r2SCAN meta-GGA gives rhombohedral La4O18Sr2Ti5 in R-3 a cell volume per atom of 12.2 Å^3/atom.
r2SCAN+rVV10 predicts that Ba2SrCl6 in P-62m has a magnetic moment per atom of 0.00 μB per atom.
r2SCAN meta-GGA gives hexagonal AuGeSr in P-6m2 an electrical resistivity at 300 K of 31.1 μΩ-cm.
r2SCAN meta-GGA gives triclinic B3Dy3Li2O10 in P1 a formation energy from the elements of -3.13 eV atom⁻¹.
r2SCAN+rVV10 gives trigonal Cu2Ge2Li5 in P-3m1 a width of the hyperbolic energy window of 0.33 eV, a C* of 33, a perceptual lightness L* of 78, a red–green coordinate a* of -3, a CIE 1976 colour parameter b* of 33 and a lowest principal plasma energy of 1.56 eV.
Boltzmann equation in PET-MAD, on a structure that the potential relaxed and DFT didn't, with Al's mass set to 103 predicts that rhombohedral AlBO3 in R-3c (temperature: 300, grain: 20, mass of: Al, mass: 103.0) has a MLIP-BTE ⟨κ_l⟩ at room temperature with one element assigned a different mass of 22.37 W m⁻¹ K⁻¹, a maximum directional κ_lat at room temperature from the phonon BTE with an ML potential and an artificial mass for one element of 22.50 W m⁻¹ K⁻¹, a phonon thermal conductivity κ_ph in the lowest-κ direction at room temperature, from the Boltzmann equation with an ML potential and a modified mass for one element of 22.12 W m⁻¹ K⁻¹, a lattice thermal conductivity anisotropy ratio κ_max/κ_min at room temperature (BTE, machine-learned potential, one element's mass changed) of 1.02, a MLIP-BTE mean phonon thermal conductivity κ_ph at room temperature with no isotopic disorder and the atomic mass of one element replaced of 22.69 W m⁻¹ K⁻¹ and a mean relative phonon linewidth at room temperature (BTE, machine-learning potential, one element's mass changed) of 0.9 %.
HSE06 hybrid DFT gives trigonal F6TiTl2 in P-3m1 a cell volume per atom of 17.3 Å^3/atom.
r2SCAN meta-GGA gives cubic Sb3Th4 in I-43d a magnetic moment per atom of 0.29 μB per atom.
r2SCAN meta-GGA predicts that trigonal CdLiMg in P3m1 has a width of the hyperbolic energy window of 0.00 eV, a C* of 8, a perceptual lightness L* of 85, a red–green coordinate a* of -2, a CIE 1976 colour parameter b* of -8 and a lowest principal plasma energy of 6.30 eV.
anisotropic Eliashberg theory in PBEsol gives cubic GeLi3 in Fm-3m an anisotropic Eliashberg T_c of 0.7 K.
G0W0@r2SCAN predicts that PtGeS in Pca21 has a minimum direct band gap E_g (G0W0 on r2SCAN) of 2.01 eV and a r2SCAN-based G0W0 direct–fundamental gap difference of 0.60 eV.
r2SCAN meta-GGA predicts that PbCN2 in Pnma (remark: without LO-TO splitting) has a maximum zone-center phonon frequency (no LO-TO splitting) of 2013 1/cm.